Simulation summary

single vanadium atom on free-standing graphene with a V6 hexavacancy (one ring), where it lands by r2SCAN+rVV10 (remark: the spin state depends on the k-mesh) => Hirshfeld moment of V 2.31 μB, net spin moment 1.98 μB